Calculations on I on C's site in 3C-SiC [F-43m] (charge +3) with HSE06 hybrid DFT (remark: from a small supercell, whose images affect the defect strongly) yield a direction-independent on-site spring constant k of iodine of 20.8 eV/Å².
With HSE06 hybrid DFT, we obtain for I substituting for P in zinc-blende InP [#216] (defect charge of +2) a direction-independent on-site spring constant k of iodine of 3.8 eV/Å².